Calculated properties

| formula | symmetry | case | functional | energy of formation [eV per atom] | experiment |
|---|---|---|---|---|---|
| intermetallic Mg2Cd | I4/mmm | - | PBEsol | -0.07 | - |
| lithium calcium arsenide (LiCaAs) | Pnma | - | HSE06+D3 | -1.29 | - |
| I2O5 | C2 | - | PBEsol | -0.28 | I2O5 (P21/c): formation enthalpy -158.1 kJ/mol (298 K) |
| bismuth iron sulfide (BiFeS) | P21/c | NM calculation | r2SCAN | -0.09 | - |
| strontium hafnium sulfide (SrHf2S4) | P2/m | - | r2SCAN | -1.93 | - |
| intermetallic Lu2NiIr | Fm-3m | - | PBEsol | -0.70 | - |
| HfTcH | P4/mmm | - | r2SCAN | -0.42 | - |
| PmRu2CP | Cmcm | - | r2SCAN | -0.76 | - |
| Mg2Ti2C | P-3m1 | - | r2SCAN | -0.45 | - |
| tantalum aluminum phosphide (Ta4AlP) | P4/mcc | - | r2SCAN | -0.49 | - |
| barium lutetium molybdenum oxide (Ba3Lu2MoO9) | P-3m1 | - | r2SCAN | -3.21 | - |
| barium nitride (BaN) | C2/m | - | r2SCAN | -0.59 | - |
| Cs2NaNbS4 | I-42m | - | r2SCAN+rVV10 | -1.40 | - |
| sodium tantalum niobium oxide (Na2TaNbO6) | R3 | - | r2SCAN+rVV10 | -2.85 | - |
| intermetallic Sr4NiAu | Pmc21 | - | PBEsol | -0.26 | - |
| NaPbF3 | P63 | - | r2SCAN | -2.65 | - |
| BiF5 | I4/m | - | r2SCAN | -1.94 | - |
| intermetallic K4NaBi2 | R-3m | - | r2SCAN+rVV10 | -0.50 | - |
| BaAg2Au2Sb2 | R-3m | - | r2SCAN | -0.34 | - |
| NiAs-type TiTe | - | - | r2SCAN | -0.68 | - |
| RbNaBe2P2 | P-3m1 | - | r2SCAN | -0.54 | - |
| xenotime YPO4 | I41/amd | - | r2SCAN+D4 | -3.35 | - |
| Ti3CSb | Cmcm | - | PBEsol | -0.76 | - |
| BaWO4 | I41/amd | - | r2SCAN | -2.83 | BaWO4 (I41/a): formation enthalpy -402 kcal/mol (298 K) |